Formula & Symmetry & Case & Theory & Remark & Result \\
\hline
clean InN(11-20) & - & reaction AlCl3(g) → AlCl2* + Cl* (dissociative adsorption; AlCl2 goes to the In atom and Cl to the N atom) at two bonded surface atoms (bare In and bare N), 1.40 nm² cell & transition-state theory on HSE06-D3(BJ)//r²SCAN+rVV10 & r2SCAN+rVV10 missed its lab check on barriers; a lower path may exist & log10 k_ads→TS (k in s⁻¹) at 400 °C -12.8; log10 k_ads→TS (k in s⁻¹) at 550 °C -7.8; log10 k_ads→TS (k in s⁻¹) at 700 °C -4.4 \\
a-SiO2 terminated by OSi(CH3)3 (2.1 nm⁻²) and OH (2.1 nm⁻²) & - & Cl atom (bonded to Hf; Cl-Hf 2.34 Å; one of 2 alike) of intact adsorbed HfCl4, coverage 0.69 per nm² & HSE06 ΔSCF on r²SCAN+rVV10 geometries & not checked against measurements; one small patch, and a learned potential made the glass; the surface is metastable, as it has a lower form & Cl 2p3/2 core-level shift (CLS) from the line of Cl bound to Hf in gas-phase HfCl4 -2.52 eV \\
bare Ni(111) & - & ordered monolayer of the carboxylic acid C11H5F17O2 (R-COOH → RCOO* + ½ H2, R = 1H,1H,2H,2H-perfluorodecyl), 3.21 molecules per nm², 1 per cell & r²SCAN+rVV10 on rev-vdW-DF2 geometries & not checked against measurements; uncertain by about 0.2 μB & change in the ferromagnetic slab's spin magnetic moment on monolayer formation 0.2 μB per molecule \\
hydroxylated (-111) face of monoclinic-phase HfO2 bearing 2.3 terminal and 2.3 bridging OH groups per square nanometer & - & Cl atom (bonded to Nb, and to Hf of the surface; Cl-Nb 2.58 Å, Cl-surface Hf 2.81 Å) of intact adsorbed NbCl5, coverage 0.76 per nm² & HSE06 ΔSCF on r²SCAN+rVV10 geometries & its lab check passed, but had no case like this; a bond of the surface opens & Cl 2p3/2 binding energy (referenced to the vacuum level of the adsorbate-free surface, calibrated to one measured line) 203.71 eV \\
bare, unpassivated (100) MgO & - & surface O atom (bonded to 5 Mg, and to Si of the adsorbate; 0.2 Å above the adsorbate-free surface's top heavy atom) beside intact adsorbed SiH2(NHtBu)2, coverage 0.71 per nm² & r²SCAN ΔSCF on r²SCAN+rVV10 geometries & its lab check passed, but had no case like this & O 1s binding energy (referenced to the vacuum level of the adsorbate-free surface, calibrated to one measured line) 535.24 eV; O 1s core-level shift with respect to the substrate line 1.37 eV; initial-state contribution to the substrate-referenced oxygen 1s binding-energy shift 1.41 eV; O 1s XPS shift due to final-state effects, measured from the substrate's own peak -0.04 eV \\
4H-SiC & P63mc & Sc on Si's site next to vanadium (V, which isn't a vacancy) on Si's site, 4H polytype, charge -1, spin 1/2, on the quasi-cubic site of Si and the quasi-cubic site of Si, about C1 symmetry, nucleus: Si with 4 C at 1.83 to 1.90 Å, 3.15 Å from the atom with the most spin & HSE06 hybrid DFT & - & net spin within the atom's Voronoi cell 0.006 electrons; site-projected net spin of s character (PAW sphere) 0.003 electrons; p contribution to the site's PAW-sphere spin magnetisation 0.003 electrons; Nd↑ − Nd↓ in the atom's PAW sphere -0.001 electrons \\
the Σ3 (112)[1-10] symmetric tilt grain boundary in bcc W & - & pulled along its normal at 0 K with the lateral lattice held, 20-site bicrystal 2.7 Å across at its narrowest with boundaries 13 Å apart, 450 eV cutoff, strain counted from the clean bicrystal's length & r2SCAN meta-GGA & not fully relaxed & largest interstitial hole radius at 27% strain, measured to the nearest atom centre 3.3 Å; maximum transverse slip between neighbouring atoms at 27% strain 1.0 Å \\
pristine (110) face of NiAl & - & ordered monolayer of the phosphonic acid C4H11O3P (R-PO(OH)2 → RPO3H* + ½ H2, R = butyl) & BEEF-vdW on rev-vdW-DF2 geometries & this kind of calculation missed its lab check & most favorable packing density by energy per molecule (3.46 or 4.33) 4.33 molecules/nm² \\
cluster of 5 Mg atoms on the clean β-Mo2N(001) surface & - & unreacted with the surface & r²SCAN+rVV10 & this method missed its lab check; a larger cell may hold a lower, longer shape; the slab's magnetism may be an artefact & energy of the heaped or upright form relative to the flat-lying form 1.15 eV \\
HCOOH* dissociation to COOH* and H* on the PhEt-covered Mo(321) surface (1.2 PhEt/nm²) & - & 1.67 nm² cell, PhEt: ethylbenzene & harmonic transition-state theory on rev-vdW-DF2 & this method missed its lab check on clean surfaces' barriers; any barrier to entering the layer is left out & log10 of the reactive sticking probability at 300 °C, assuming no blocking by the layer 0.0 \\
amorphous indium gallium zinc oxide with an atomic ratio of In:Ga:Zn = 3:2:1 & - & O atom (bonded to 1 In and 2 Ga; 3.11 Å from the defect) at an O vacancy (charge 0; the missing O was bonded to 1 In and 2 Ga; nearest metals Ga at 1.5 Å, Ga at 1.7 Å, In at 2.7 Å, Ga at 3.3 Å and Zn at 3.6 Å) & HSE06 on r²SCAN geometries & such values missed their lab check; a learned potential made the glass; the sign means little, as η is near 1 & nuclear quadrupole coupling constant C_Q of ¹⁷O 4.74 MHz \\
surface reaction CHC_ads → C2_ads + H_ads on Ru(0001) with 11.8 × 10¹⁴ cm⁻² of preadsorbed F & - & 1.02 nm² cell & optB88-vdW//rev-vdW-DF2 & not checked against measurements; the layer rearranges into a higher form than its reference, and a lower one may exist & ΔE_rxn (species adsorbed separately) 1.37 eV \\
(2×2) adatom and rest-atom reconstruction of bare Si(111) & - & surface Si atom (bonded to 3 Si, and to S of the adsorbate; 0.2 Å above the adsorbate-free surface's top heavy atom) beside reacted H2S (split into SH (on Si) and H (on Si)), coverage 0.65 per nm² & r²SCAN+rVV10 & the real surface's full reconstruction is left out; other products may be lower & minimum Si–Si bond length 2.45 Å; longest Si–Si bond 2.47 Å; r(Si_surf–S_ads) 2.15 Å \\
H3O⁺-assisted hydrolysis of Ti(OH)3–OTi(OH)3 (a cluster mimicking TiO2) at the Ti–O bond in water & - & 2 further explicit waters, etchant at 1 mol/L, hydrolysis & B3LYP-D4/C-PCM & this method missed its lab check; the metal has fewer neighbors than in many solids, so may react far more easily than its film; the metal may hold too few waters; ωB97M-V's barriers on metals are below measured ones; forms with a further bridge, which can be much lower, were left out & Gibbs free energy at 25 °C of the upper point relative to the lower point (points taken from the ωB97M-V barrier) 41.9 kJ/mol \\
gaseous MoCp(CO)2 & - & name: dicarbonyl(cyclopentadienyl)molybdenum & G0W0@ωB97X-D3(BJ)//ωB97X-D3(BJ) & not checked against measurements & binding energy of occupied level 19, counted from the highest, with levels of like energy grouped 27.3 eV; binding energy of occupied level 20, counted from the highest, with levels of like energy grouped 33.3 eV \\
free-standing θ-Al2O3(-201) slab (C2/m) with 6 cation layers & - & indexed on a 11.8 × 2.9 × 5.6 Å cell, 2×1 cell, with 2 HF taken up on each face per 41 Å² cell & r²SCAN on r²SCAN+rVV10 geometries & not checked against measurements & surface energy (mean of both faces, relative to the crystal and free HF at 0 K) -0.44 J m⁻²; total energy referenced to the bulk alpha phase (corundum structure, R-3c) and isolated HF molecules (T = 0 K) -39.6 meV per cation; relative energy of the source crystal with respect to bulk corundum-type α (R-3c) 54.6 meV per cation; [E(slab + n HF) − E(bare slab) − n E(HF)]/n -2.387 eV \\
amorphous indium gallium zinc oxide with an atomic ratio of In:Ga:Zn = 1:2:1 & - & O atom (bonded to 1 Ga and 2 Zn; 3.48 Å from the defect) at interstitial H (charge -1; as H on metal; nearest metals Zn at 1.6 Å, Ga at 1.8 Å, Ga at 2.6 Å, Ga at 3.2 Å and In at 3.2 Å) & r2SCAN meta-GGA & such values missed their lab check; a learned potential made the glass; usually not the lowest form at this charge; includes a lasting rearrangement of the glass & nuclear quadrupole coupling constant C_Q of ¹⁷O 4.39 MHz; EFG tensor asymmetry 0.70 \\
amorphous indium gallium zinc oxide with an atomic ratio of In:Ga:Zn = 2:1:2 & - & Zn atom (bonded to 4 O at 1.91 to 2.01 Å), defect-free, quenched sample 6 & LAK on r²SCAN geometries & such values missed their lab check; a learned potential made the glass & ⁶⁷Zn quadrupole coupling constant (C_Q) 22.9 MHz \\
AlN(10-10) with one OH on each top Al and one H on each top N, after 2.2 OH per nm² are replaced by Br & - & reaction OH(surface) + HBr(g) → Br(surface) + H2O(g), 0.93 nm² cell & rev-vdW-DF2//r²SCAN+rVV10 & not checked against measurements; the starting surface has a lower form & cumulative average reaction energy up to this coverage, starting from zero -0.11 eV; ΔEr averaged over the coverage interval starting at 1.1 nm⁻² and ending at this coverage -0.07 eV \\
clean monoclinic ZrO2(-111) surface & - & F atom (bonded to C, and to Zr of the surface; F-C 1.49 Å, F-surface Zr 2.51 Å) of intact adsorbed hexafluorobutadiene, coverage 0.75 per nm² & r²SCAN on r²SCAN+rVV10 geometries & at best metastable, as a reacted form is lower & ground-state QTAIM charge of F -0.66 e; atoms-in-molecules (AIM) charge on F with the core vacancy present and its charge counted 0.01 e; number of electrons gained by the adsorbate on core-hole formation from Bader analysis, which overestimates the charge transfer 0.21 \\
Mo-doped Σ9 (221)[1-10] symmetric tilt grain boundary in fcc Rh & - & substituting for Rh, 1.15 solute atoms per nm² & PBEsol + Landauer transport & the same calculation in r2SCAN missed its lab check on pure metals' clean boundaries; may not be converged & segregation-induced change in GB specific resistance 0.045 fΩ m²; specific resistance 0.453 fΩ m²; average reflection probability R 50.4 %; conductance per area from the Landauer formula 1.114 ×10¹⁵ S/m² \\
ordered In0.25Al0.75As & P-43m, No. 215 & Er dopant on an Al site, an ordered alloy & HSE06 hybrid DFT & - & nearest-neighbor Er-As distance (charge state 0) 2.73 Å; off-center displacement of Er (charge state 0) 0.03 Å \\
splitting of CoH(PF3)4* into co-products CoH(PF3)3* and PF3* on the (0001) face of cobalt & - & - & RPBE//rev-vdW-DF2 & it probably has a faster way to split; the saddle is mainly another motion than the bond's breaking & TS energy vs. gas-phase reactant 1.36 eV \\
GaAs & - & B dopant on a Ga site adjacent to a vacant Ga site, charge -1, spin 1, about Cs symmetry, nucleus: As with 4 Ga at 2.45 to 2.48 Å, 6.87 Å from the atom with the most spin, mean of 2 alike & DD-PBE0 on HSE06 geometries & - & quadrupole coupling constant e²qQ/h of ⁷⁵As 12.9 MHz; net spin within the atom's Voronoi cell 0.043 electrons \\